| Formula | Symmetry | System | Method | Remark | Result |
|---|---|---|---|---|---|
| amorphous InGaZnO4 (cooled at 3 K/ps) | - | Zn atom (bonded to 5 O at 1.96 to 2.40 Å), defect-free, quenched sample 2 | LAK on r²SCAN geometries | such values missed their lab check; a learned potential made the glass | ⁶⁷Zn quadrupole coupling constant (C_Q) -27.7 MHz |
| diamond (C) | - | W_C defect, q = +1, 1 unpaired spin, without phonon-carrier scattering | HSE06 (partly with r²SCAN force constants) + T-matrix and Boltzmann transport | the same calculation in r2SCAN missed its lab check on dopants that give free carriers; leaves out scattering by the defect's spin or reorientation; rough, as it's largely extrapolated to long waves; rough, as its electronic state depends on the k-points; the force constants are rough | phonon thermal conductivity at room temperature and a defect density of 1 × 10²¹ cm⁻³ 65.5 W/(m·K) |
| substrate-free ZrO2 film 6 cation layers thick, cut parallel to the (001) plane of the monoclinic P21/c crystal | - | 1 HCl adsorbed on each surface per 27 Å² cell | r²SCAN+rVV10 | not checked against measurements | surface stress f along the 5.13 Å cell axis (f > 0 for tension) 0.91 N/m; surface stress component perpendicular to the 5.13 Å axis (positive in tension) -1.83 N/m; absolute off-diagonal component of the surface stress tensor, with one axis along the 5.13 Å cell edge 1.65 N/m |
| gaseous YMe3 | - | name: trimethylyttrium | ωB97X-D3(BJ) | - | charge on the Y atom from Hirshfeld population analysis (HPA) 0.94 e; q_Hirshfeld per Me ligand -0.31 e |
| single Ag atom adsorbed on W(110) | - | - | r²SCAN+rVV10 | this method missed its lab check on barriers | hopping diffusion barrier E_hop along the lowest-barrier direction 0.214 eV |
| monoclinic HfO2 | - | Mo_i defect, total magnetization (μB): 1 for q = +5, 2 for q = +4 | HSE06 | the spin is unsure; an unsure charge correction; the host also self-traps holes; such barriers missed their lab check, and real ones can be far lower | classical barrier for hole capture at charge state +4 (configuration-coordinate diagram) 0.04 eV; Marcus barrier height for hole trapping at the defect with charge +4 0.03 eV |
| Ti2N | P4_2/mnm | Si_Ti defect | PBEsol on r²SCAN geometries | not checked against measurements | E_sol(Si), μ_Si = E_bulk(Si), μ_Ti = E_bulk(Ti) 3.01 eV |
| the gas-phase dissociative ionization e⁻ + BMe2(NEtMe) → BMe2⁺ + NEtMe + 2 e⁻ | - | - | ωB97M-V//ωB97X-D3(BJ) | not checked against measurements | thermodynamic energy threshold E_thr at 0 K 11.16 eV |